Relaxed structures from a DFT study of Pd on Al's site in Al4Sb3As (P-43m)

They can include metastable forms and reference structures, such as a clean host or a free molecule. Learned potentials proposed many of the starting structures, and made any amorphous part.

A periodic cell (Al23As6PdSb18, charge -1), relaxed in r2SCAN+rVV10:
48
Lattice="-6.0351 -6.0351 6.0351 -6.0351 6.0351 6.0351 -6.0351 0 -12.0703" pbc="T T T"
Sb -9.075 -0.027 -9.004
Al -10.576 -1.564 -7.407
Al -7.567 1.496 -7.428
Sb -9.017 -3.224 -5.989
As -12.04 -0.058 -6.005
As -6.111 0.009 -6.025
Sb -9.117 3.102 -6.001
Pd -10.65 -4.767 -4.612
Al -7.508 -1.534 -4.615
Al -10.616 1.449 -4.58
Al -4.652 1.471 -4.617
Al -13.437 -1.578 -4.547
Sb -3.082 0.002 -3.086
Sb -12.042 3.096 -3.075
Sb -12.019 -3.212 -2.977
Sb -9.064 -0.056 -3.035
Sb -15.003 -0.048 -3.017
Al -10.642 -1.522 -1.464
Al -7.505 1.446 -1.491
Al -13.437 1.48 -1.504
Al -10.646 4.721 -1.5
Al -4.563 -1.446 -1.443
Sb -9.07 3.066 -0.07
Sb -9.034 -2.996 0.046
As -12.027 0.014 -0.034
As -6.038 0.018 -0.022
Al -1.437 -1.356 1.399
Al -13.565 -1.315 1.439
Al -10.6 1.472 1.429
Al -7.494 4.572 1.442
Al -7.454 -1.421 1.467
Al -4.59 1.428 1.463
Sb -12.12 -2.959 2.992
Sb -6.016 -3.027 3.01
Sb -9.039 0.022 3.03
Sb -12.038 3.023 3.035
Sb -6.038 3.012 3.023
Sb -15.036 0.225 3.076
Al -7.56 -4.586 4.491
Al -10.62 -1.448 4.593
Al -7.451 1.429 4.628
Al -13.422 1.496 4.698
As -6.135 -5.953 5.918
Sb -9.057 -3.036 6.028
As -12.025 -0.009 6.088
Sb -9.031 3.02 6.057
Al -10.555 1.424 7.522
Al -10.677 -1.369 10.619

A periodic cell (Al23As6PdSb18, charge -1, atomic moments summing to 1.1 μB), relaxed in r2SCAN+rVV10:
48
Lattice="-6.0351 -6.0351 6.0351 -6.0351 6.0351 6.0351 -6.0351 0 -12.0703" pbc="T T T"
Sb -9.046 -0.021 -9.041
Al -7.457 1.484 -7.528
Al -10.602 -1.475 -7.428
As -6.042 0.028 -6.054
Sb -9.049 3.038 -6.051
As -12.063 0.008 -6.024
Sb -9.076 -3.045 -5.919
Pd -10.67 -4.714 -4.667
Al -13.468 -1.477 -4.564
Al -7.471 -1.429 -4.601
Al -10.612 1.47 -4.58
Al -4.601 1.471 -4.613
Sb -11.947 -3.057 -3.065
Sb -3.052 0.005 -3.055
Sb -6.035 -3.009 -3.011
Sb -15.06 -0.024 -2.986
Sb -9.039 0.012 -3.015
Sb -12.086 3.037 -3.016
Al -4.579 -1.453 -1.453
Al -10.619 -1.44 -1.451
Al -7.477 1.462 -1.45
Al -10.621 4.643 -1.488
Al -13.534 1.479 -1.404
Sb -9.03 -3 0.005
As -12.062 0.014 0.006
As -6.029 -0.001 -0.008
Sb -9.065 3.037 -0.024
Al -4.573 1.428 1.445
Al -7.492 4.578 1.447
Al -13.549 -1.396 1.457
Al -7.461 -1.448 1.463
Al -10.619 1.463 1.45
Sb -12.078 -2.991 3.011
Sb -6.024 -3.026 3.043
Sb -9.048 0.003 3.02
Sb -15.084 0.112 3.021
Sb -6.035 2.993 2.994
Al -7.506 -4.626 4.564
Al -10.611 -1.452 4.602
Al -13.484 1.442 4.622
Al -7.479 1.448 4.594
Al -4.635 4.588 4.587
Sb -9.033 -3.026 6.039
Sb -9.08 2.987 6.042
As -6.125 5.984 5.966
As -12.053 -0.01 6.066
Al -7.498 4.578 7.444
Al -10.606 1.421 7.52

A periodic cell (Al23As6PdSb18, charge +1), relaxed in r2SCAN+rVV10:
48
Lattice="-6.0351 -6.0351 6.0351 -6.0351 6.0351 6.0351 -6.0351 0 -12.0703" pbc="T T T"
Sb -9.103 -0.083 -8.99
Al -7.489 1.41 -7.532
Al -10.664 -1.548 -7.361
As -6.018 0.04 -6.067
Sb -9.047 3.032 -6.079
As -12.071 -0.004 -6.007
Sb -8.945 -3.064 -5.88
Pd -10.617 -4.735 -4.789
Al -7.37 -1.405 -4.557
Al -10.594 1.449 -4.587
Al -4.594 1.498 -4.611
Sb -11.973 -3.156 -3.147
Sb -3.066 0.005 -3.053
Sb -15.05 -0.054 -2.97
Sb -9.001 0.011 -3.037
Sb -12.063 3.033 -3.023
Al -10.522 -1.526 -1.532
Al -10.636 4.689 -1.538
Al -4.562 -1.443 -1.428
Al -13.455 1.405 -1.431
Al -7.461 1.465 -1.449
As -11.975 -0.05 -0.069
Sb -9.046 3.088 -0.079
Sb -8.99 -3.026 0.006
As -6.026 0.007 0.007
As -0.209 -0.032 0.02
Al -13.493 -1.412 1.356
Al -10.565 1.452 1.39
Al -7.499 4.604 1.44
Al -7.434 -1.454 1.467
Al -4.606 1.43 1.503
Sb -15.03 0.172 2.939
Sb -12.094 -2.967 3.002
Sb -9.028 -0.004 2.999
Sb -11.982 3.017 3.006
Sb -6.066 3.037 3.033
Sb -6.027 -3.076 3.057
Al -7.574 -4.597 4.567
Al -10.617 -1.434 4.582
Al -7.481 1.434 4.593
Al -13.417 1.489 4.607
Al -4.647 4.63 4.642
Sb -9.094 -3.031 6.049
As -12.058 -0.014 6.047
Sb -9.091 2.952 6.041
Al -7.464 -1.499 7.453
Al -10.608 1.393 7.514
Al -7.582 4.51 7.504

A periodic cell (Al23As6PdSb18, charge +1, atomic moments summing to 1.1 μB), relaxed in r2SCAN+rVV10:
48
Lattice="-6.0351 -6.0351 6.0351 -6.0351 6.0351 6.0351 -6.0351 0 -12.0703" pbc="T T T"
Sb -9.068 -0.044 -8.996
Al -7.514 1.436 -7.451
Al -10.65 -1.515 -7.407
Sb -9.01 -3.128 -5.961
As -12.064 -0.01 -6.01
As -6.058 0.016 -6.018
Sb -9.073 3.045 -6.032
Pd -10.689 -4.67 -4.666
Al -13.469 -1.508 -4.594
Al -7.463 -1.46 -4.559
Al -10.614 1.451 -4.576
Al -4.617 1.484 -4.586
Sb -12.008 -3.116 -2.999
Sb -15.047 -0.042 -3.018
Sb -9.041 -0.004 -3.022
Sb -3.05 0.004 -3.044
Sb -12.072 3.043 -3.029
Al -13.476 1.417 -1.468
Al -7.477 1.463 -1.457
Al -10.675 4.676 -1.49
Al -10.577 -1.464 -1.444
Al -4.576 -1.434 -1.434
Sb -9.054 3.085 -0.063
Sb -9.028 -3.013 0.03
As -12.024 0.005 -0.025
As -6.033 0.011 -0.005
Al -13.528 -1.381 1.394
Al -10.592 1.477 1.415
Al -7.488 4.603 1.441
Al -7.454 -1.43 1.464
Al -1.476 -1.443 1.45
Al -4.59 1.423 1.474
Sb -12.107 -2.961 3.01
Sb -6.025 -3.038 3.026
Sb -9.044 0.015 3.009
Sb -15.088 0.154 2.978
Sb -12.024 3.021 3.022
Sb -6.056 3.009 3.007
Al -7.527 -4.58 4.554
Al -10.613 -1.437 4.59
Al -7.478 1.442 4.601
Al -13.455 1.498 4.635
Al -4.605 4.592 4.57
Sb -9.063 -3.034 6.044
As -12.056 -0.003 6.048
Sb -9.057 3.006 6.043
As -6.116 6.001 5.961
Al -10.597 1.428 7.499

A periodic cell (Al23As6PdSb18, charge +3), relaxed in r2SCAN+rVV10 with forces of up to 0.19 eV/Å left:
48
Lattice="-6.0351 -6.0351 6.0351 -6.0351 6.0351 6.0351 -6.0351 0 -12.0703" pbc="T T T"
Sb -9.056 -0.067 -9.002
Al -7.458 1.389 -7.496
Sb -9.027 3.014 -6.076
As -12.062 0.031 -6.031
As -6.034 0.01 -6.015
Sb -9.066 -3.094 -5.925
Pd -10.649 -4.759 -4.708
Al -10.599 1.464 -4.584
Al -4.628 1.495 -4.58
Al -7.45 -1.433 -4.541
Sb -11.929 -3.155 -3.131
Sb -15.019 -0.071 -3.017
Sb -9.027 0.014 -3.018
Sb -3.057 0 -3.044
Sb -12.079 3.027 -3.007
Al -10.54 -1.466 -1.464
Al -10.681 4.648 -1.462
Al -4.584 -1.434 -1.431
Al -13.499 1.396 -1.439
Al -7.452 1.464 -1.433
Sb -9.029 -3.049 0.014
As -12.023 -0.022 -0.046
As -6.026 -0.004 -0.003
Sb -9.033 3.075 -0.046
Al -13.514 -1.397 1.365
Al -7.447 -1.439 1.443
Al -10.589 1.448 1.382
Al -7.475 4.625 1.445
Al -1.483 -1.473 1.457
Al -4.59 1.411 1.478
Sb -6.015 -3.067 3.004
Sb -12.107 -2.955 3.026
Sb -9.035 0.004 2.99
Sb -15.084 0.129 2.997
Sb -12.012 2.989 3.001
Sb -6.053 3.01 2.997
Al -7.528 -4.564 4.55
Al -4.665 -1.49 4.649
Al -10.601 -1.423 4.586
Al -7.482 1.456 4.576
Al -13.414 1.484 4.655
Sb -9.069 -3.049 6.044
Sb -9.061 2.989 6.027
As -6.132 5.992 5.961
As -12.034 -0.02 6.056
Al -7.41 -1.488 7.409
Al -10.575 1.403 7.492
Al -10.617 -1.445 10.612

A periodic cell (Al23As6PdSb18, charge -3), relaxed in r2SCAN+rVV10:
48
Lattice="-6.0351 -6.0351 6.0351 -6.0351 6.0351 6.0351 -6.0351 0 -12.0703" pbc="T T T"
Sb -8.998 0.034 -9.073
Al -10.515 -1.427 -7.45
Al -7.427 1.559 -7.527
As -6.019 0.043 -6.063
As -12.047 0.007 -6.02
Sb -9.043 3.04 -6.018
Sb -9.115 -3.037 -5.938
Al -7.495 -1.43 -4.667
Pd -10.686 -4.654 -4.642
Al -10.611 1.484 -4.573
Al -4.573 1.46 -4.618
Al -13.463 -1.437 -4.489
Sb -11.958 -3.03 -3.06
Sb -6.076 -2.996 -3.003
Sb -15.075 0.028 -2.967
Sb -9.05 -0.004 -3.01
Sb -3.014 0.015 -3.037
Sb -12.058 3.042 -3.005
Al -4.573 -1.463 -1.461
Al -10.56 4.634 -1.471
Al -10.702 -1.416 -1.436
Al -7.483 1.447 -1.449
Al -13.548 1.556 -1.378
Sb -9.04 -2.984 -0.017
As -6.018 -0.005 -0.006
Sb -9.065 2.998 0.021
As -12.097 0.046 0.051
Al -4.545 1.44 1.423
Al -7.468 -1.453 1.465
Al -13.56 -1.396 1.53
Al -10.644 1.462 1.493
Al -7.476 4.557 1.462
Sb -12.049 -3.02 3.022
Sb -9.049 0.002 3.041
Sb -15.135 0.087 2.994
Sb -5.999 2.985 3.002
Sb -6.01 -2.988 3.061
Al -7.438 -4.635 4.61
Al -10.602 -1.467 4.623
Al -13.537 1.385 4.588
Al -7.46 1.449 4.61
Al -4.616 4.602 4.613
As -6.036 6.013 6.01
Sb -8.99 -3.004 6.055
As -12.052 -0.01 6.076
Sb -9.066 2.997 6.058
Al -7.438 4.609 7.436
Al -10.623 1.439 7.534

A periodic cell (Al23As6PdSb18, charge -2, atomic moments summing to 0.6 μB), relaxed in r2SCAN+rVV10 with forces of up to 0.11 eV/Å left:
48
Lattice="-6.0351 -6.0351 6.0351 -6.0351 6.0351 6.0351 -6.0351 0 -12.0703" pbc="T T T"
Sb -9.039 -0.005 -9.041
Al -7.496 1.528 -7.488
Al -10.547 -1.502 -7.426
As -6.063 0.029 -6.051
Sb -9.054 -3.121 -5.952
As -12.05 -0.029 -6.017
Sb -9.082 3.06 -6.015
Pd -10.684 -4.699 -4.64
Al -7.496 -1.469 -4.641
Al -10.619 1.462 -4.582
Al -4.608 1.461 -4.62
Al -13.456 -1.506 -4.517
Sb -3.046 0.003 -3.063
Sb -11.987 -3.101 -3.012
Sb -6.044 -3.005 -3.005
Sb -15.048 -0.009 -2.995
Sb -9.058 -0.024 -3.026
Sb -12.057 3.059 -3.046
Al -4.571 -1.459 -1.457
Al -7.496 1.446 -1.472
Al -10.614 4.671 -1.496
Al -10.674 -1.457 -1.449
Al -13.5 1.517 -1.44
Sb -9.041 -2.993 0.005
As -12.066 0.033 0.01
As -6.032 -0.001 -0.019
Sb -9.075 3.03 -0.032
Al -1.433 -1.409 1.394
Al -4.569 1.423 1.436
Al -7.489 4.559 1.444
Al -13.561 -1.369 1.474
Al -7.464 -1.446 1.461
Al -10.626 1.466 1.46
Sb -12.084 -2.997 3.003
Sb -6.018 -3.014 3.038
Sb -9.047 0.006 3.029
Sb -15.092 0.138 3.014
Sb -6.024 2.985 2.998
Al -7.493 -4.626 4.557
Al -10.612 -1.464 4.604
Al -13.493 1.436 4.625
Al -7.461 1.434 4.613
Al -4.632 4.612 4.583
Sb -9.023 -3.028 6.038
As -6.089 6.021 5.956
As -12.05 -0.014 6.068
Sb -9.061 2.997 6.051
Al -10.601 1.425 7.521

A periodic cell (Al23As6PdSb18, atomic moments summing to 0.6 μB), relaxed in r2SCAN+rVV10:
48
Lattice="-6.0351 -6.0351 6.0351 -6.0351 6.0351 6.0351 -6.0351 0 -12.0703" pbc="T T T"
Sb -9.082 -0.044 -9.004
Al -7.527 1.459 -7.474
Al -10.633 -1.537 -7.404
As -12.056 -0.017 -6.012
As -6.1 0.007 -6.029
Sb -9.083 3.079 -6.031
Sb -9.065 -3.174 -5.939
Pd -10.641 -4.85 -4.62
Al -13.448 -1.543 -4.593
Al -7.5 -1.5 -4.576
Al -10.614 1.462 -4.577
Al -4.65 1.476 -4.611
Sb -3.088 0.003 -3.082
Sb -11.973 -3.168 -3.045
Sb -15.011 -0.056 -3.01
Sb -9.047 -0.009 -3.025
Sb -12.07 3.079 -3.043
Al -10.594 -1.498 -1.472
Al -13.472 1.446 -1.461
Al -7.488 1.464 -1.469
Al -10.653 4.696 -1.489
Al -4.574 -1.437 -1.442
Sb -9.061 3.075 -0.06
Sb -9.033 -3.005 0.041
As -12.02 0.002 -0.033
As -6.038 0.017 -0.015
Al -1.46 -1.394 1.411
Al -13.543 -1.347 1.421
Al -10.592 1.471 1.425
Al -7.492 4.593 1.444
Al -7.457 -1.423 1.463
Al -4.596 1.43 1.468
Sb -12.111 -2.955 3.004
Sb -6.023 -3.033 3.012
Sb -9.037 0.021 3.023
Sb -12.032 3.021 3.028
Sb -6.048 3.018 3.014
Sb -15.003 0.192 3.091
Al -7.577 -4.578 4.49
Al -10.616 -1.436 4.593
Al -7.468 1.447 4.61
Al -13.402 1.505 4.705
As -6.162 -5.981 5.912
Sb -9.066 -3.033 6.031
Sb -9.049 3.019 6.046
As -12.019 -0.005 6.091
Al -10.555 1.427 7.523
Al -10.672 -1.398 10.615

A periodic cell (Al23As6PdSb18, charge +2, atomic moments summing to 0.5 μB), relaxed in r2SCAN+rVV10:
48
Lattice="-6.0351 -6.0351 6.0351 -6.0351 6.0351 6.0351 -6.0351 0 -12.0703" pbc="T T T"
Sb -9.083 -0.068 -8.991
Al -7.482 1.402 -7.507
Al -10.684 -1.514 -7.387
Sb -9.042 3.029 -6.07
As -12.072 0.014 -6.012
As -6.021 0.03 -6.045
Sb -8.998 -3.071 -5.9
Pd -10.644 -4.725 -4.731
Al -10.6 1.456 -4.581
Al -4.603 1.499 -4.597
Al -7.4 -1.409 -4.542
Sb -11.969 -3.125 -3.118
Sb -15.05 -0.052 -2.984
Sb -9.011 0.018 -3.028
Sb -3.06 0.005 -3.047
Sb -12.074 3.03 -3.009
Al -10.524 -1.489 -1.493
Al -10.656 4.667 -1.501
Al -4.574 -1.428 -1.424
Al -13.476 1.397 -1.432
Al -7.456 1.467 -1.442
As -11.994 -0.033 -0.053
Sb -9.037 3.085 -0.064
Sb -9.004 -3.029 0.012
As -6.028 0.008 0.009
As -0.162 -0.04 -0.02
Al -13.495 -1.41 1.36
Al -10.569 1.454 1.389
Al -7.489 4.615 1.443
Al -1.525 -1.504 1.474
Al -7.44 -1.445 1.463
Al -4.6 1.431 1.498
Sb -6.025 -3.065 3.042
Sb -12.096 -2.962 3.012
Sb -9.029 0.003 2.999
Sb -15.052 0.149 2.961
Sb -11.991 3.008 3.005
Sb -6.066 3.029 3.021
Al -7.56 -4.576 4.563
Al -10.613 -1.425 4.581
Al -7.485 1.447 4.59
Al -13.419 1.493 4.628
Al -4.622 4.607 4.614
Sb -9.087 -3.031 6.048
As -12.051 -0.012 6.049
Sb -9.083 2.973 6.036
Al -7.456 -1.481 7.436
Al -10.603 1.404 7.507

A periodic cell (Al23As6PdSb18, atomic moments summing to 0.6 μB), relaxed in r2SCAN+rVV10:
48
Lattice="-6.0351 -6.0351 6.0351 -6.0351 6.0351 6.0351 -6.0351 0 -12.0703" pbc="T T T"
Sb -9.077 -0.07 -8.994
Al -7.509 1.455 -7.497
Al -10.636 -1.552 -7.378
As -6.053 0.022 -6.059
Sb -9.073 3.052 -6.05
As -12.065 -0.027 -6.003
Sb -8.984 -3.138 -5.925
Pd -10.633 -4.753 -4.696
Al -13.476 -1.529 -4.57
Al -7.427 -1.46 -4.584
Al -10.601 1.446 -4.586
Al -4.605 1.475 -4.621
Sb -11.974 -3.145 -3.052
Sb -3.064 -0.003 -3.073
Sb -15.047 -0.053 -2.988
Sb -9.019 -0.014 -3.037
Sb -12.062 3.049 -3.047
Al -10.573 -1.503 -1.489
Al -13.459 1.425 -1.46
Al -7.469 1.456 -1.472
Al -10.64 4.702 -1.541
Al -4.557 -1.445 -1.44
As -0.138 -0.014 -0.067
Sb -9.052 3.083 -0.089
Sb -9.005 -3.013 0.016
As -11.995 -0.014 -0.047
As -6.027 0.002 -0.01
Al -1.489 -1.455 1.423
Al -13.514 -1.385 1.384
Al -10.575 1.468 1.403
Al -7.49 4.583 1.434
Al -7.441 -1.447 1.467
Al -4.591 1.412 1.479
Sb -6.026 -3.058 3.043
Sb -12.09 -2.973 2.988
Sb -9.032 0.004 3.007
Sb -15.008 0.188 2.98
Sb -11.999 3.022 3.014
Sb -6.051 3.004 3.009
Al -7.558 -4.612 4.542
Al -10.611 -1.449 4.586
Al -7.47 1.429 4.602
Al -13.416 1.492 4.637
Al -4.654 4.613 4.598
Sb -9.068 -3.041 6.044
Sb -9.069 2.978 6.046
As -12.04 -0.014 6.059
Al -10.589 1.409 7.519

A periodic cell (Al47As12PdSb36, atomic moments summing to 0.6 μB), relaxed in r2SCAN+rVV10:
96
Lattice="6.0351 12.0703 6.0351 6.0351 6.0351 -12.0703 -6.0351 12.0703 -6.0351" pbc="T T T"
Pd 1.41 19.314 -16.68
Sb 3.006 12.093 -15.085
Sb -0.009 15.154 -15.121
Sb 3.011 24.113 -15.068
Al 1.436 16.75 -13.571
Al 4.586 13.515 -13.504
Al 4.578 25.588 -13.518
Al 4.674 19.575 -13.419
As 6.029 12.047 -12.054
As -0.015 12.098 -12.079
Sb 2.993 15.133 -12.107
As -0.003 18.115 -12.055
As 6.039 24.16 -12.055
As 6.067 18.076 -12.026
Sb 3.037 21.134 -12.038
Al 4.623 10.557 -10.606
Al 1.449 13.516 -10.624
Al 7.484 13.491 -10.613
Al -1.449 16.649 -10.611
Al 4.579 16.646 -10.612
Al 1.457 19.558 -10.611
Al 7.473 19.567 -10.623
Al 4.594 22.72 -10.599
Al 7.481 25.631 -10.621
Sb 6.134 8.969 -9.098
Sb -0.008 9.07 -9.056
Sb 3.032 12.043 -9.062
Sb 6.02 15.056 -9.052
Sb 8.999 18.072 -9.098
Sb -0.014 15.071 -9.03
Sb 3.011 18.091 -9.039
Sb -0.004 21.104 -9.034
Sb 6.032 21.129 -9.039
Sb 3.017 24.161 -9.037
Al 10.523 19.56 -7.564
Al 4.606 7.477 -7.502
Al 1.463 10.606 -7.48
Al 7.47 10.583 -7.478
Al -1.458 13.461 -7.462
Al 4.584 13.492 -7.474
Al 1.444 16.638 -7.468
Al 7.456 16.647 -7.488
Al 4.581 19.553 -7.48
Al 1.446 22.696 -7.478
Al 7.471 22.717 -7.477
Al 4.59 25.643 -7.497
Sb 3.006 3.04 -6.037
As -0.011 6.062 -6.035
Sb 3.03 9.025 -6.023
Sb -3.046 9.118 -6.034
As 0.028 12.054 -6.028
As 6.035 12.051 -6.022
Sb 3.026 15.075 -6.025
Sb 9.042 15.091 -6.043
As -0.022 18.055 -6.018
As 6.028 18.103 -6.032
Sb 3.008 21.113 -6.031
Sb 9.032 21.133 -6.04
Sb -3.057 14.919 -5.91
Al 10.618 16.725 -4.652
Al 1.452 7.453 -4.552
Al 4.589 10.608 -4.577
Al -1.458 10.669 -4.579
Al 1.456 13.517 -4.573
Al 7.479 13.521 -4.587
Al 4.585 16.663 -4.58
Al 1.431 19.533 -4.59
Al 7.469 19.565 -4.591
Al 4.577 22.706 -4.599
Al -1.469 16.595 -4.547
Sb 3.005 5.965 -2.958
Sb -0.014 9.056 -3.015
Sb 3.02 12.056 -3.007
Sb -2.922 12.238 -2.995
Sb 0.04 15.089 -2.978
Sb 6.033 15.089 -3.013
Sb 3.028 18.125 -3.007
Sb 9.046 18.115 -3.028
Sb -0.016 21.105 -3.035
Sb 3 24.135 -3.031
Al 7.47 16.681 -1.453
Al 1.382 22.729 -1.467
Al 1.425 4.482 -1.361
Al 4.584 7.45 -1.434
Al 1.45 10.607 -1.442
Al 4.583 13.523 -1.444
Al 1.469 16.69 -1.426
Al 4.569 19.606 -1.433
Sb 3.012 9.022 -0.001
As 6.03 12.069 0.001
Sb 3.023 15.096 0.012
Al 4.578 10.611 1.433
Al 7.473 13.531 1.441
Al 4.583 16.688 1.446
Sb 6.014 15.091 3.006
As 5.934 12.136 5.894

A periodic cell (Al47As12PdSb36, charge -1, atomic moments summing to 1.1 μB), relaxed in r2SCAN+rVV10:
96
Lattice="6.0351 12.0703 6.0351 6.0351 6.0351 -12.0703 -6.0351 12.0703 -6.0351" pbc="T T T"
Sb -0.003 15.126 -15.105
Al 1.466 16.713 -13.559
Sb 3.033 9.045 -12.076
As 0 12.082 -12.072
Sb 3.007 15.102 -12.089
As 0.004 18.111 -12.073
Sb 3.033 21.14 -12.062
Al 4.64 10.572 -10.609
Al 1.455 13.518 -10.62
Al -1.441 16.662 -10.622
Al 4.583 16.656 -10.629
Al 1.455 19.562 -10.631
Al 4.593 22.707 -10.611
Al 7.483 25.611 -10.62
Sb 3.032 6.035 -9.064
Sb 6.158 9.012 -9.088
Sb 0 9.063 -9.054
Sb 3.035 12.045 -9.065
Sb 6.025 15.078 -9.06
Sb 3.019 18.109 -9.055
Sb 0.002 21.123 -9.051
Sb -3.031 12.071 -9.033
Sb -0.015 15.074 -9.042
Sb 6.044 21.132 -9.046
Sb 3.023 24.156 -9.042
Al 4.634 7.496 -7.526
Al 1.449 10.627 -7.477
Al 7.473 10.621 -7.476
Al 4.583 13.508 -7.483
Al 1.448 16.65 -7.493
Al 7.474 16.648 -7.49
Al 10.598 19.505 -7.504
Al 4.59 19.558 -7.482
Al 1.45 22.699 -7.48
Al 7.495 22.698 -7.469
Al 4.6 25.619 -7.488
Al -1.488 13.532 -7.436
Sb 3.029 9.037 -6.052
As 11.988 18.054 -6.111
Sb 3.015 3.028 -6.033
As -0.004 6.046 -6.032
Sb -3.037 9.091 -6.035
As -0.001 12.076 -6.031
As 6.021 12.065 -6.022
Sb 3.02 15.088 -6.034
Sb 9.017 15.059 -6.039
As 0.016 18.103 -6.049
As 6.038 18.107 -6.034
Sb 3.025 21.133 -6.033
Sb -3.047 15.049 -5.913
Pd -4.652 13.405 -4.658
Al 1.451 7.482 -4.579
Al 4.577 10.614 -4.588
Al -1.487 10.677 -4.569
Al 1.44 13.527 -4.58
Al 7.464 13.507 -4.581
Al -1.438 16.658 -4.598
Al 4.589 16.663 -4.584
Al 10.603 16.655 -4.647
Al 1.455 19.545 -4.604
Al 7.491 19.559 -4.585
Al 4.583 22.714 -4.578
Sb -0.006 3.009 -3
Sb -3.019 6.045 -3.018
Sb 3.007 6.01 -2.998
Sb -0.018 9.065 -3.028
Sb 3.016 12.073 -3.016
Sb -3.024 12.195 -3.025
Sb 0.01 15.106 -3.003
Sb 6.037 15.097 -3.011
Sb -3.009 18.092 -3.011
Sb 3.028 18.121 -3.012
Sb -0.002 21.096 -3.049
Al 4.588 7.473 -1.452
Al 1.442 10.619 -1.452
Al -1.455 19.556 -1.454
Al 1.385 22.694 -1.461
Al 1.462 4.536 -1.394
Al -1.443 7.482 -1.443
Al -1.427 13.523 -1.428
Al 4.587 13.523 -1.444
Al 1.46 16.672 -1.441
Al 7.489 16.678 -1.45
Al 4.58 19.584 -1.432
As 0.004 6.028 0.004
Sb 3.011 9.043 -0.009
As 0.008 12.066 0.007
As 6.035 12.072 0.004
Sb 3.024 15.096 0.01
As 0.004 18.118 0.004
Al 4.58 10.613 1.441
Al 1.439 13.52 1.44
Al 1.455 7.467 1.455
Al 7.484 13.523 1.458
Al 4.6 16.661 1.462
Sb 2.986 12.06 2.987

A periodic cell (Al47As12PdSb36, charge +1), relaxed in r2SCAN+rVV10 with forces of up to 0.10 eV/Å left:
96
Lattice="6.0351 12.0703 6.0351 6.0351 6.0351 -12.0703 -6.0351 12.0703 -6.0351" pbc="T T T"
Pd 1.406 19.329 -16.674
Sb -0.036 15.154 -15.118
Sb 3.07 18.28 -15.01
Al 4.555 13.516 -13.518
Al 1.404 16.718 -13.542
Al 4.568 25.598 -13.505
Al 4.673 19.596 -13.409
As 6.013 12.075 -12.06
Sb 2.99 15.123 -12.082
As 6.018 24.159 -12.055
As -0.017 18.103 -12.034
As 6.05 18.081 -12.03
Sb 3.029 21.131 -12.019
Al 4.611 10.551 -10.667
Al 1.425 13.505 -10.617
Al 7.471 13.509 -10.608
Al -1.48 16.638 -10.599
Al 4.568 16.655 -10.602
Al 1.442 19.555 -10.597
Al 7.456 19.572 -10.617
Al 4.58 22.727 -10.587
Al 7.453 25.624 -10.615
Sb 6.149 8.965 -9.11
Sb 3.045 12.027 -9.061
Sb 8.976 18.073 -9.1
Sb 9.016 24.159 -9.055
Sb 9.045 12.071 -9.037
Sb -0.042 15.07 -8.998
Sb 6.005 15.065 -9.049
Sb 2.996 18.095 -9.033
Sb 6.011 21.132 -9.036
Sb 2.997 24.162 -9.032
Al 10.499 19.549 -7.567
Al 4.601 7.418 -7.511
Al 1.443 10.601 -7.485
Al 7.515 10.59 -7.476
Al 4.582 13.493 -7.473
Al 1.436 16.641 -7.455
Al 7.438 16.652 -7.484
Al 4.564 19.556 -7.472
Al 1.43 22.699 -7.469
Al 7.443 22.723 -7.476
Al 4.566 25.64 -7.491
Al -1.503 13.455 -7.431
As 11.929 18.172 -6.13
Sb 9.003 21.125 -6.055
Sb 3.042 9.03 -6.046
Sb -3.079 9.116 -6.029
As 6.026 12.032 -6.04
As 0.01 12.066 -6.02
Sb 3.016 15.073 -6.024
Sb 9.005 15.079 -6.046
As -0.021 18.074 -6.014
As 6.008 18.106 -6.029
Sb 2.99 21.119 -6.027
As 5.993 24.17 -6.036
Sb -3.095 15.006 -5.88
Al 1.428 7.464 -4.574
Al 4.588 10.604 -4.575
Al -1.495 10.679 -4.596
Al 1.45 13.519 -4.566
Al 7.461 13.507 -4.587
Al 4.571 16.664 -4.574
Al 10.568 16.69 -4.643
Al 1.423 19.55 -4.571
Al 7.443 19.565 -4.587
Al 4.552 22.707 -4.588
Al -1.455 16.631 -4.528
Sb 2.983 5.988 -2.952
Sb 6.021 9.038 -2.993
Sb -0.038 9.08 -3.011
Sb 3.015 12.06 -3.012
Sb 0.033 15.097 -2.979
Sb 6.014 15.084 -3.018
Sb 3.01 18.127 -3.004
Sb 9.013 18.105 -3.033
Sb -0.036 21.12 -3.022
Sb 6.002 21.143 -3.017
Sb 2.97 24.143 -3.016
Al 1.361 22.733 -1.451
Al 1.373 4.512 -1.386
Al 4.575 7.458 -1.423
Al 1.445 10.618 -1.441
Al 4.571 13.522 -1.44
Al 1.454 16.693 -1.42
Al 7.444 16.67 -1.447
Al 4.546 19.604 -1.43
Sb 2.998 9.031 -0.001
As 6.011 12.071 0.005
Sb 3.004 15.096 0.01
Sb 9.017 15.108 0.002
As 6.001 18.133 -0.003
Al 4.561 10.616 1.437
Al 7.45 13.53 1.446
Al 4.562 16.685 1.447
Sb 5.982 15.086 3.009
